When V_Zn in ZnSe (charge state -2, free-carrier scattering neglected) is calculated with PBEsol (partly with r2SCAN force constants) + T-matrix and Boltzmann transport (remark: the same calculation in r2SCAN missed its lab check on dopants that give free carriers; the defect's scattering is probably a little low; a lower structure may have been missed; this charge state may not be the stable one), the phonon thermal conductivity at 300 K and a defect density of 1 × 10¹⁷ cm⁻³ is 18.1 W m-1 K-1, the lattice thermal conductivity (LTC) with 1 × 10^18 defects/cm^3 at T = 300 K is 17.9 W m-1 K-1, the lattice thermal conductivity κl (300 K, 1e19 defects/cm³) is 16.5 W m-1 K-1, the phonon thermal conductivity at 300 K and a defect density of 1 × 10²⁰ cm⁻³ is 10.9 W m-1 K-1 and the lattice thermal conductivity at 300 K for a defect concentration of 1 × 10²¹ cm⁻³ is 4.53 W m-1 K-1.
When As at an interstitial site in 4H-SiC (neutral defect in 4H, 1 unpaired electron, concentration 1×10^20 /cm³, isotropic average) is calculated with r2SCAN + T-matrix and Boltzmann transport (remark: this method missed its lab check; leaves out scattering by the defect's spin or reorientation), the LTC at 300 K with the defect modelled as massless and altering only the interatomic force constants is 197 W m-1 K-1.
When Ge on the Zr site in m-ZrO2 (uncharged defects at 1E20/cm3, mean over crystal directions) is calculated with HSE06 (partly with r2SCAN force constants) + T-matrix and Boltzmann transport (remark: the same calculation in r2SCAN missed its lab check; the host's anharmonic force constants fit less well than usual), the kL (T = 300 K, boundary scattering length 20 nm) is 4.63 W m-1 K-1, the kL (T = 300 K, boundary scattering length 100 nm) is 6.55 W m-1 K-1 and the kL (T = 300 K, boundary scattering length 1000 nm) is 8.48 W m-1 K-1.
When P at an interstitial site in β-Si3N4 in P6_3/m, No. 176 (q = +2, S = 1/2, no electron-phonon scattering, orientational average) is calculated with r2SCAN + T-matrix and Boltzmann transport (remark: this method missed its lab check on dopants that give free carriers; the defect's scattering is probably a little low; leaves out scattering by the defect's spin or reorientation; this method makes the pure crystal's conductivity far too high), the phonon thermal conductivity at 300 K and a defect density of 1 × 10¹⁷ cm⁻³ is 205 W m-1 K-1, the lattice thermal conductivity (LTC) with 1 × 10^18 defects/cm^3 at T = 300 K is 201 W m-1 K-1, the lattice thermal conductivity κl (300 K, 1e19 defects/cm³) is 178 W m-1 K-1, the phonon thermal conductivity at 300 K and a defect density of 1 × 10²⁰ cm⁻³ is 103 W m-1 K-1 and the lattice thermal conductivity at 300 K for a defect concentration of 1 × 10²¹ cm⁻³ is 38.1 W m-1 K-1.
We ran r2SCAN + T-matrix and Boltzmann transport on P on the Te site in ZnTe (charge state -1, free-carrier scattering neglected, defect concentration 1 × 10²⁰ cm⁻³) (remark: this method missed its lab check on dopants that give free carriers; the defect's scattering is probably a little low) and found that its LTC at 300 K with the defect modelled solely by changes in interatomic force constants is 16.3 W m-1 K-1.
When Mn on Ga's site in α-Ga2O3 in R-3c (charge +1, 3 unpaired electrons, no free-carrier scattering, averaged over directions) is calculated with PBEsol (partly with r2SCAN force constants) + T-matrix and Boltzmann transport (remark: the same calculation in r2SCAN missed its lab check on dopants that give free carriers; the defect's scattering is probably a little low; leaves out scattering by the defect's spin or reorientation), the phonon thermal conductivity at 300 K and a defect density of 1 × 10¹⁷ cm⁻³ is 15.3 W m-1 K-1, the lattice thermal conductivity (LTC) with 1 × 10^18 defects/cm^3 at T = 300 K is 15.2 W m-1 K-1, the lattice thermal conductivity κl (300 K, 1e19 defects/cm³) is 15.2 W m-1 K-1, the phonon thermal conductivity at 300 K and a defect density of 1 × 10²⁰ cm⁻³ is 14.7 W m-1 K-1 and the lattice thermal conductivity at 300 K for a defect concentration of 1 × 10²¹ cm⁻³ is 11.7 W m-1 K-1.
We ran PBEsol (partly with r2SCAN force constants) + T-matrix and Boltzmann transport on Pb on the In site in InAs (charge state +1, free-carrier scattering neglected, defect concentration 1 × 10²⁰ cm⁻³) (remark: the same calculation in r2SCAN missed its lab check on dopants that give free carriers; the defect's scattering is probably a little low; the host's gap nearly or wholly closes in this functional) and found that its LTC at 300 K with the defect modelled solely by changes in interatomic force constants is 19.3 W m-1 K-1.
We ran PBEsol (partly with r2SCAN force constants) + T-matrix and Boltzmann transport on Ir on Ge's site in zinc-blende GeSi in F-43m (ordered model, neutral, 1 unpaired electron, 1e20 defects/cm³) (remark: the same calculation in r2SCAN missed its lab check; leaves out scattering by the defect's spin or reorientation; from a small supercell, whose images affect the defect strongly; the real, disordered material conducts heat much less well) and found that its kL (T = 300 K, boundary scattering length 20 nm) is 6.66 W m-1 K-1, its kL (T = 300 K, boundary scattering length 100 nm) is 12.2 W m-1 K-1 and its kL (T = 300 K, boundary scattering length 1000 nm) is 18.4 W m-1 K-1.
We ran PBEsol (partly with r2SCAN force constants) + T-matrix and Boltzmann transport on N on O's site in ZnInGaO4 in R3m (ordered model, (3 Ga + 1 Zn)-coordinated O site, charge -1, no free-carrier scattering, 1e20 defects/cm³) (remark: the same calculation in r2SCAN missed its lab check on dopants that give free carriers; the defect's scattering is probably a little low; the real, disordered material conducts heat much less well) and found that its κL ∥ c at 300 K is 16.1 W m-1 K-1.
When Co on Al's site in wurtzite AlN in P63mc (charge +1, 5 unpaired electrons, no free-carrier scattering, 1e20 defects/cm³) is calculated with r2SCAN + T-matrix and Boltzmann transport (remark: this method missed its lab check on dopants that give free carriers; the defect's scattering is probably a little low; leaves out scattering by the defect's spin or reorientation), the lattice thermal conductivity perpendicular to the c axis at 300 K is 191 W m-1 K-1 and the κL ∥ c at 300 K is 183 W m-1 K-1.
When Cr on the Ga site in GaN (neutral defect with 3 unpaired electrons, concentration 1 × 10²⁰ cm⁻³) is calculated with PBEsol (partly with r2SCAN force constants) + T-matrix and Boltzmann transport (remark: the same calculation in r2SCAN missed its lab check; leaves out scattering by the defect's spin or reorientation; from a small supercell, whose images affect the defect strongly; the force constants are rough; sensitive to a small gap between the defect's levels), the lattice thermal conductivity perpendicular to the c axis at 300 K is 98.3 W m-1 K-1 and the κL ∥ c at 300 K is 110 W m-1 K-1.
When P on the Be site in wurtzite BeO (defects of charge +1 at 1×10²⁰ cm⁻³, no scattering by free electrons or holes, mean over crystal directions) is calculated with PBEsol (partly with r2SCAN force constants) + T-matrix and Boltzmann transport (remark: the same calculation in r2SCAN missed its lab check on dopants that give free carriers; the defect's scattering is probably a little low; from a small supercell, whose images affect the defect strongly; rough, as an atom is too loosely held to be harmonic), the kL (T = 300 K, boundary scattering length 20 nm) is 39.9 W m-1 K-1, the kL (T = 300 K, boundary scattering length 100 nm) is 76.3 W m-1 K-1 and the kL (T = 300 K, boundary scattering length 1000 nm) is 104 W m-1 K-1.